Calculated properties

Compound, Space group, System, Theory, Remark, VBM depth below vacuum [eV]
YO2, C2/m, "(010) surface, 3.7 Å film", HISS, -, 6.21
orthorhombic WSSe, "Pnnm, orthorhombic", "2D form, 3 layers", DFT-LDA, -, 5.23
Ca₄GeS₅, -, "thin (100)-oriented layer, about 9 Å thick (on the ordered crystal's own axes), with Pb for the outermost Ca", AM05, -, 4.14
MgSbSe₂Br, -, "thin (110)-oriented layer, about 11 Å thick (on the ordered crystal's own axes), with Cl for the outermost Br", DFT (PBEsol), -, 5.73
In2Al2PSb3, Cm, "(010) surface, 10.9 Å film", BEEF-vdW, -, 5.11
monoclinic Pt₃SSe₂Te₃, "Cm, monoclinic", "2D form, 1 layer", r2SCAN+rVV10, doubtful, 6.06
orthorhombic Zn₂AlNO₂(100) surface, "Cmc2₁, orthorhombic", 4.7 Å film, r2SCAN meta-GGA, -, 5.57
hexagonal LiBa₂CuP₂(112̄0) surface, "P6̄m2, hexagonal", 4.3 Å film, HISS, -, 2.60
SiSn, P4322, "(001) surface, 4.5 Å film, hydrogen-capped", LAK, -, 5.71
LaSF, P-6m2, "(11-20) surface, 8.2 Å film", DFT-LDA, -, 5.56
monoclinic Ga₂PAs(010) surface, "P2₁/m, monoclinic", 5.9 Å film, HSE06 hybrid DFT, -, 5.24
monoclinic Cs₂Al₂P₂S(010) surface, "C2/m, monoclinic", 4.0 Å film, r2SCAN meta-GGA, -, 3.43